DD-RSH-CAM with spin-orbit coupling gives Hg$_{2}$BeTe$_{3}$ in Cmc2$_{1}$, no. 36 a computed minimum direct energy gap less the fundamental gap with the dielectric-dependent range-separated hybrid DD-RSH-CAM of 0.00 eV. DFT-r2SCAN predicts that the (110) surface of Rh3ZnAl2 in P4/mmm has a workfunction of 4.71 eV. r2SCAN+rVV10 with the gap of HSE06, with independent particles predicts that In$_{5}$As$_{3}$S$_{3}$ in Cm, no. 8 has a largest principal value of the long-wavelength refractive index n$_{∞}$ of 2.87 and a Wemple–DiDomenico oscillator energy of 4.0 eV. DFT-r2SCAN predicts that the (130) surface of SrPdIn2 in Cmcm has an E$_{surf}$ of 0.74 J m⁻². r2SCAN+rVV10 predicts that the orthorhombic lithium thioindate (011) surface has an E$_{surf}$ of 0.69 J m⁻². r2SCAN with the gap of HSE06, with independent particles gives CaTi$_{2}$SnO$_{6}$ in Pmc2$_{1}$, no. 26 a largest principal value of the long-wavelength refractive index n$_{∞}$ of 2.42 and a Wemple–DiDomenico oscillator energy of 6.3 eV. r2SCAN+rVV10 gives NaSr3NbO6 in R-3c a crystallographic density D$_{x}$ of 4.99 g cm⁻³, an energy above the convex hull of competing phases of -39 meV atom⁻¹ and a crystal binding energy relative to isolated atoms of 5.84 eV/atom. DFT-HSE06 predicts that zinc-blende InSb in F-43m has a computed band gap of 0.37 eV. As measured, InSb (F-43m) has a band gap of 0.17 eV (298 K). r2SCAN+DMFT at 600 K with a fixed double counting, paramagnetic, with an assumed rate for phonons gives Y$_{3}$Co$_{13}$B$_{2}$ in P6/mmm, no. 191 an electrical resistivity at 600 K from dynamical mean-field theory of 78 micro-ohm cm. r2SCAN with the coupling to phonons gives Mg5Ga2 in Ibam a r2SCAN electronic specific heat coefficient γ, including any spin-orbit correction of 7.65 mJ/(mol K²). a calculation of effective masses (r2SCAN on HSE06's structure, without spin-orbit coupling) predicts that chalcopyrite MgSnP$_{2}$ has an energy separation between the highest and second-highest valence bands at the VBM k-point of 0.09 eV. r2SCAN+rVV10 gives Sr$_{2}$ZnAsN in P2$_{1}$/m, no. 11 a net magnetic moment μ of 0.00 μ_B/atom.